According to PBEsol+U, the alpha-uranic oxide(10-10) surface (P-3m1) (13.0 Å film) has an ionization energy of 7.33 eV.

At the DFT (PBEsol) level, the (010) surface of PbSnSTe (P21/m) (10.8 Å film) shows an ionization energy of 4.37 eV.

According to DFT (PBEsol), a (10-10) film of MgCd3Zn2S6 (about 12 Å thick ({11-20} on the underlying hexagonal axes), with Se for the outermost S) has an ionization energy of 6.10 eV.

At the DFT (PBEsol) level, the Zr2Sc2O7(110) surface (C2/m) (15.8 Å film) shows an ionization energy of 6.88 eV.

At the optB86b-vdW level, the point defect Sn_Hf (next to 2 S and 4 Se) in a sheet of Zr3Hf2S7Se3 (1 in 4) shows an ionization energy of 6.22 eV.

At the HSE06+D3 level, a sheet of Y2CI2 (R-3m) (2 layers) shows an ionization energy of 5.61 eV.

According to DFT (LDA), the (110) face of GaTaO4 (gallium orthotantalate) (I41md) (11.6 Å film) has an ionization energy of 8.30 eV.

According to hybrid DFT (HSE06), the (001) face of Ba2In2O5 (barium indium oxide) (C2/m) (11.9 Å film) has an ionization energy of 5.66 eV.

At the r2SCAN+rVV10 level, the In4NP2As(010) surface (Cm) (6.0 Å film) shows an ionization energy of 5.26 eV.

At the DFT (PBEsol) level, the (10-10) face of Mg3N2 (trimagnesium dinitride) (P63/mmc) (12.0 Å film) shows an ionization energy of 3.43 eV.

According to HSEsol, the ordered Mg0.5Zn0.5Se(100) surface (Pmn21) (6.1 Å film) has an ionization energy of 6.49 eV.

According to SCAN, the B2NP(110) surface (Pmc21) (7.5 Å film) has an ionization energy of 5.40 eV.